Computed values

crystal, space group, case, functional, remark, result
monoclinic HfO2, P21/c, "interstitial Ru, net spin 1 μB at charge -1 and 0 μB at charge -2", HSE06 + one-dimensional multiphonon theory, "one charge is never the lowest (negative U); such values missed their lab check badly, and real capture can be far faster", direct multiphonon capture cross-section at 300 K (electron capture at charge -1) 4.8e-18 cm²; direct multiphonon capture cross-section at 150 K (electron capture at charge -1) 1.4e-18 cm²; direct multiphonon capture cross-section at 450 K (electron capture at charge -1) 7.7e-18 cm²; direct multiphonon capture coefficient at 300 K (electron capture at charge -1) 4.5e-11 cm³/s; activation energy of the capture cross-section near 300 K (electron capture at charge -1) 0.04 eV
4H-silicon carbide, -, "C-site vacancy adjacent to a Ti-on-Si substitution, on the hexagonal site of C and the quasi-cubic site of Si, net spin 0 μB at charge +2 and 1 μB at charge +1", DD-r2SCAN + one-dimensional multiphonon theory with HSE06 coupling, "such values missed their lab check badly, and real capture can be far faster", direct multiphonon capture cross-section at 300 K (hole capture at charge +1) 3.6e-21 cm²